{"compound": "amorphous InGaZnO4 of low density (5.53 g/cm³)", "system": "In atom (with a share of the trapped electrons; neighbours O at 2.11, 2.12 and 2.13 Å; nearest metal In at 2.68 Å; 2.64 Å from the defect) at an O vacancy holding one H (charge -1; as H on metal; the missing O was bonded to 1 In, 1 Ga and 1 Zn; nearest metals Ga at 1.8 Å, Zn at 1.9 Å, In at 2.6 Å, Ga at 2.8 Å and Ga at 3.4 Å)", "method": "LAK on r2SCAN geometries", "remark": "such values missed their lab check, which had only other elements; a learned potential made the glass; metals trap two of the electrons, and in HSE06 such forms are almost never as stable as charge +1", "¹¹⁵In nuclear quadrupole coupling constant (C_Q) [MHz]": 323, "EFG asymmetry parameter η": 0.85}